LaFeSi2 (No. 63), (001) surface plane, 6.0 Å slab / HSE12s (remark: doubtful: it includes the strain energy of another functional's geometry) / surface energy: 0.16 J/m^2
Sr8BiSb3O2 (No. 38) / DFT-PBEsol / electron effective mass m*: 0.19 m_e
VMo6 (R-3m) / DFT-PBEsol / mean atomic volume: 15.0 Å³/atom
Sr3MgIn (No. 63), (001) surface plane, 8.7 Å slab / DFT-HSE06 / electron work function: 2.94 eV
RbCdIrCl6 (P312), (11-20) surface, 6.5 Å film / DFT (LDA) / VBM depth below vacuum: 6.27 eV
RbTlS (C2/m) / GW (G0W0 from r2SCAN) / calculated Eg (direct): 2.594 eV
BaMg (No. 123), (101) surface plane, 12.1 Å slab / rev-vdW-DF2 / D(E) averaged from about 0.2 eV below to about 0.2 eV above EF: 1.054 states/eV per atom
Sr2Mg2ZnAu3Ga4 (No. 8) / MACE-MPA-0 (machine-learned potential) / incompressibility: 57 GPa
fluorite CaF2, substitutional tungsten on the calcium site (W(Ca)), 1 out of 8 / DFT-r2SCAN / total spin moment per cell: 4 Bohr magnetons
FeCoNiAu3 (No. 6) / PBEsol+DMFT / calculated electronic band gap: 0.00 eV
SnSSe (No. 6), substitutional iodine on the sulfur site (I(S)) (site 2 of 4), x_I = 12.5% / r2SCAN+D3(BJ) / lattice parameter a: 6.532 Å / b-axis length: 3.779 Å / unit-cell edge length c: 12.50 Å / average distance from the dopant site to its 3 nearest neighbors: 3.030 Å / lattice volume change on a per-atom basis: 4.308 %
Cd3ZnS2Te2 (No. 25), substitutional phosphorus on the tellurium site (P(Te)) (next to 2 Cd and 2 Zn), 1 out of 8 / r2SCAN+D4+SOC (remark: doubtful: it includes the strain energy of another functional's geometry) / ΔE_sub: 1.27 eV
SrZnGa2Sn (Imm2), (100) surface, 8.9 Å film / DFT-PBEsol / electron work function: 3.91 eV
SiGe2N4 (No. 11), (010) surface plane, 7.6 Å slab / optB86b-vdW (remark: doubtful: it includes the strain energy of another functional's geometry) / surface energy: 2.48 J/m^2
FrRb4H5 (Immm), (100) surface, 6.4 Å film / DFT-PBEsol / VBM depth below vacuum: 2.93 eV
Zn2SiO4 (I-42m), (101) surface, 12.1 Å film / HSE12 / calculated Eg (direct): 5.255 eV [experiment: bulk Zn2SiO4 (willemite, R-3): band gap 5.4 eV]